Zn3NiO4 (space group Cmc21) / HSE / integrated molar absorption coefficient of the strongest IR line at the HSE06 level 1252 km/mol per formula unit / volume-normalized sum of all IR mode intensities calculated with HSE06 41.97 km/mol per Å³ / relative contribution of the most intense peak to the total infrared intensity at the HSE06 level 31 % / HSE06 maximum zone-center phonon frequency without the non-analytical term correction 576 cm⁻¹
rutile tin(IV) oxide (space group P42/mnm, no. 136) / HSE / integrated molar absorption coefficient of the strongest IR line at the HSE06 level 875 km/mol per formula unit / volume-normalized sum of all IR mode intensities calculated with HSE06 63.36 km/mol per Å³ / relative contribution of the most intense peak to the total infrared intensity at the HSE06 level 38 % / HSE06 maximum zone-center phonon frequency without the non-analytical term correction 775 cm⁻¹; vs experimental value: highest zone-centre phonon 782 cm⁻¹ (rutile, single crystal, B2g, Raman active)
monoclinic Na2NiTiO4 (space group P2/c, no. 13) / HSE / integrated molar absorption coefficient of the strongest IR line at the HSE06 level 865 km/mol per formula unit / volume-normalized sum of all IR mode intensities calculated with HSE06 71.34 km/mol per Å³ / relative contribution of the most intense peak to the total infrared intensity at the HSE06 level 15 % / HSE06 maximum zone-center phonon frequency without the non-analytical term correction 669 cm⁻¹